Computed values

Crystal  Space group  Case  Theory  Remark  Result
Si$_{0.5}$Ge$_{0.5}$(100) with Si–OH and Ge–H on every dimer, alternating sides along the dimer row  -  C atom (in C2H5Zn; bonded to 2 H, C and Zn) of reacted ZnEt2 (split into C2H5Zn (on Ge and O) and C2H5 (on Si)), coverage 0.82 per nm²  r²SCAN+rVV10  one random arrangement of the alloy; other products may be lower  C–H bond length 1.09 Å; C–C bond length 1.53 Å; C–Zn bond length 1.95 Å; vertical distance above the highest heavy atom of the adsorbate-free surface 2.5 Å
hexagonal zinc sulphide (ZnS)  No. 186  wurtzite structure, in shear on (0001) along [1-100], other stresses relaxed  r2SCAN meta-GGA  -  strain perpendicular to the slip plane at a shear strain of 35% -1.3 %
B(CH$_{2}$)(CH$_{3}$)$_{2}$ + CHF$_{3}$ abstraction channel of the gas-phase B(CH$_{3}$)$_{3}$ + CF$_{3}$ reaction  -  -  r²SCAN-D4//ωB97X-D3(BJ)  the same calculation in ωB97M-V missed its lab check on activation energies  enthalpic barrier at 298 K from infinitely separated reactants along the doublet reaction path 11.0 kJ/mol
short-circuited Mo(110)/Pca2_1-Hf$_{0.5}$Zr$_{0.5}$O$_{2}$(001)/Mo(110) heterostructure  -  8 cation planes thick, ordered alloy, bcc Mo strained to fit the film, abrupt single-domain model, polarization counted from cubic fluorite, with Sc in place of all the outermost cations and 1/2 O removed for each outermost cation at its top interface  PBEsol on r²SCAN+rVV10 geometries  not checked against measurements  difference in average electron barrier height of the two interfaces (polarization up minus down) -0.80 eV; energy asymmetry between the polar states, E(P$_{up}$) − E(P$_{down}$) -0.58 J m⁻²
amorphous Si$_{2}$N$_{2}$O with 1.7 × 10¹⁴ NH$_{2}$/cm², 3.4 × 10¹⁴ OH/cm² and 3.4 × 10¹⁴ NH/cm²  -  etch step (*O)Si(OH)3 + H2O(g) + H2O(g) → *OH + H2O(g) + Si(OH)4(g) (H2O breaking the last Si-O back bond, with a second H2O as the proton's relay; once the site has reacted with 2 H2O), at the Si that starts bonded to O at 1.62, O at 1.62, O at 1.63 and O at 1.63 Å, whose 1.62 Å bond breaks, 1.18 nm² cell  rev-vdW-DF2//r²SCAN+rVV10  r2SCAN+rVV10 missed its lab check on barriers; a higher saddle may lie on the way; its edge-sharing tetrahedra may be unusually reactive; one patch of a glass that a learned potential made; one site of one small amorphous model; the surface is metastable, as it has a lower form  barrier height ΔE‡ above the adsorbed pre-reaction complex 0.96 eV; transition-state energy minus the sum of the isolated reactant energies -0.18 eV; reverse activation barrier with respect to the adsorbed final state 0.57 eV; largest forward energy span between any two states of the reaction profile, including desorption 1.97 eV
amorphous In-Ga-Zn oxide (In:Ga:Zn = 1:1:2)  -  O atom (neighbours Ga at 1.86 Å (which has 4 O), Ga at 1.89 Å (3 O), Zn at 1.91 Å (4 O); 3.02 Å from the defect) at an O vacancy holding one H (charge 0; as H on metal; the missing O was bonded to 1 In, 1 Ga and 1 Zn; nearest metals In at 2.0 Å, Zn at 2.2 Å, Ga at 2.4 Å, Zn at 3.1 Å and Zn at 3.2 Å)  HSE06 on r²SCAN geometries  not checked against measurements; a learned potential made the glass; it may ionize in a larger cell; this form is never the stable one in HSE06  ¹⁷O isotropic hfcc -56.8 MHz; smallest-magnitude principal value of the ¹⁷O hyperfine tensor -49.2 MHz; ¹⁷O hyperfine principal value (intermediate in magnitude) -49.6 MHz; ¹⁷O hyperfine tensor eigenvalue of greatest magnitude -71.7 MHz
Cu2Al3  P-3m1  free-standing 1.43 nm thick (11-20) film, 7 atomic layers  r2SCAN meta-GGA  -  DOS at E$_{F}$ 0.239 states/(eV atom)
H$_{3}$PO$_{4}$-induced Si–C bond rupture in SiF$_{3}$-CH$_{2}$SiH$_{3}$ (a molecular model of SiC or SiCO) in aqueous media  -  3 further explicit waters, etchant at 1 mol/L, associative path  ωB97M-V/SMD//B3LYP-D4  this method missed its lab check; the change with temperature is unreliable  Gibbs free energy barrier at 80 °C (largest rise from the reactants or any preceding minimum) 161.5 kJ/mol; log10 of the reaction rate per bond in 1/s from the Eyring equation at 80 °C with 1 M etchant -11.0; Gibbs free energy barrier at 160 °C (largest rise from the reactants or any preceding minimum) 178.8 kJ/mol; log10 of the reaction rate per bond in 1/s from the Eyring equation at 160 °C with 1 M etchant -8.6
monoclinic ZrO2  P21/c  Cl on O's site next to Si on Zr's site, in its lowest form at each charge  DD-r²SCAN  not checked against measurements  (-1/+1) charge transition level above the VBM 5.35 eV; d(E$_{T}$ − E$_{V}$)/dp, +1/-1 level 4 meV/GPa; d(E$_{C}$ − E$_{T}$)/dp, +1/-1 level -2 meV/GPa
Ga dangling bond with three N back-bonds plus an added Cl atom near the interface between SiO$_{2}$ and the polar faces of GaN  -  0.6 Å into the GaN from interface 1, the Ga face, (0001), of GaN against SiO2  HISS  one site in one model; a lower structure may be missing; the passivant doesn't stay bonded at the defect; the defect moves or rebonds away from this site; the same calculation in HSE06 missed its lab check  energy of the 0/-1 transition level relative to the valence-band edge of GaN 4.05 eV
corundum (aluminum oxide)  -  C–Cu complex (C$_{O}$–Cu$_{i}$), charge 0, spin 1/2, about C1 symmetry, nucleus: O with 4 Al at 1.92 to 2.07 Å and 1 Cu at 2.05 Å, 2.05 Å from the atom with the most spin  HSE06 hybrid DFT  -  integrated p spin density inside the atomic PAW sphere 0.034 electrons
reaction Sc(Me-amd)Cp2* → Sc(CH3NC(CH3)NCH2)Cp2* + H* on Al/Sc-terminated Al3Sc(111) precovered with 6.9 H per nm²  -  2.03 nm² cell, Me-amd: N,N'-dimethylacetamidinate  r²SCAN+rVV10//rev-vdW-DF2  the same calculation in rev-vdW-DF2 missed its lab check on clean surfaces' barriers; the search may have missed a lower arrangement of the layer  E$_{a}$ from the adsorbed reactant 1.48 eV; TS energy vs. gas-phase reactant 0.54 eV; TS energy shift, covered minus clean surface, gas-referenced 0.50 eV
a 6-atom Re cluster on Ag(111)  -  unreacted with the surface  DFT (PBEsol)  the same calculation in r2SCAN+rVV10 missed its lab check  energy of the heaped or upright form relative to the flat-lying form -1.52 eV
vapor-phase ligand metathesis of Rh(CH$_{2}$CHCH$_{2}$)$_{3}$ with TiCl$_{4}$ giving Rh(CH$_{2}$CHCH$_{2}$)$_{2}$Cl and Ti(CH$_{2}$CHCH$_{2}$)Cl$_{3}$  -  -  PBE0-D3(BJ)//ωB97X-D3(BJ)  not checked against measurements; part of the path wasn't followed, so the barrier may be higher; a lower saddle may exist  singlet TS enthalpy at 298 K with respect to the isolated reactants (step 1 of 2) 54.2 kJ/mol
aqueous conversion of [Te(H3SiO4)(OH)3] (seesaw, singlet, ligand bound by 1 O, protonated at O ×3) to [TeO(H3SiO4)(OH)] (trigonal pyramidal, singlet, ligand bound by 1 O, protonated at O ×3)  -  balanced by liquid water; ligand, in any protonation state: silicate  r²SCAN-D4/SMD//B3LYP-D4 with no outer waters  not checked against measurements  standard Gibbs energy difference (products − reactants) at 25 °C 7.6 kJ/mol
CH$_{2}$CH* dissociation to C$_{2}$H$_{2}$* + H* over Si-terminated HfSi(210) (lattice constants b < c < a)  -  -  r²SCAN+rVV10//rev-vdW-DF2  not checked against measurements  energy change of the surface reaction, each species adsorbed on its own 0.26 eV